formula, theory, remark, reaction energy (each species adsorbed separately) [eV]
PF₃* → PF₂* + F* on the Si-terminated tetragonal MoSi₂(112) surface, rev-vdW-DF2, not checked against measurements, -1.21